Na2FrAsS4 [I-42m] by DFT (r2SCAN) => CBM effective mass 0.90 m₀
SnGaAgS4 [I-4] by r2SCAN+SOC => CBM effective mass 0.25 m₀
Pb3MgSeSTe2 [Pm] by DFT (r2SCAN) (remark: doubtful) => CBM effective mass 0.41 m₀
W2BiAuO8 [I-4] by DFT (r2SCAN) (remark: doubtful: two programs disagree under PBEsol) => CBM effective mass 1.11 m₀
HfAu2Rb2S4 [C222] by HLE17 => CBM effective mass 0.41 m₀
ScAg2CsP2O8 [P-3m1] by HSE12 => CBM effective mass 0.48 m₀
HfAg2Cs2Se2S2 [C2] by DFT (PBEsol) => CBM effective mass 0.32 m₀
PbTi2Sr3O9 [P-3m1] by DFT (PBEsol) => CBM effective mass 0.56 m₀
MgZn3S2Te2 [R3m] by DFT (r2SCAN) => CBM effective mass 0.18 m₀
AlGa2ScN4 [R-3m] by DFT (r2SCAN) => CBM effective mass 0.58 m₀
Al3GaInP5 [R3m] by DFT (LDA) => CBM effective mass 0.35 m₀
Zn3Cd2MgS6 [P3m1] by DFT (PBEsol) => CBM effective mass 0.17 m₀
HfZrTiSeS5 [Cm] by OFR2 (remark: doubtful) => CBM effective mass 0.80 m₀
Au2Sr2AsPO8 [Amm2] by DFT (r2SCAN) => CBM effective mass 0.45 m₀
RuZrLiP [F-43m] by DFT (r2SCAN) => CBM effective mass 3.35 m₀
TlPdTiLi [F-43m] by DFT (LDA) => CBM effective mass 1.80 m₀
In2MgSeSTe2 [P1] by mBJ => CBM effective mass 0.27 m₀
Sc6S2Se2Te5 [C2/m] by rVV10 (remark: doubtful) => CBM effective mass 0.60 m₀
Fr2RbBiH6 [Fm-3m] by DFT (PBEsol) => CBM effective mass 0.46 m₀
HfCdCu2Se2Te2 [Fmm2] by DFT (r2SCAN) => CBM effective mass 0.61 m₀
SnCu2MgSeTe3 [Cm] by DFT (r2SCAN) (remark: doubtful) => CBM effective mass 0.07 m₀
Sr3Bi2O8 [R-3m] by DFT (PBEsol) => CBM effective mass 0.26 m₀
CdZn2TeO6 [R3] by PBEsol+D3 => CBM effective mass 0.22 m₀
ZrLiNO [P-6m2] by SCAN => CBM effective mass 0.51 m₀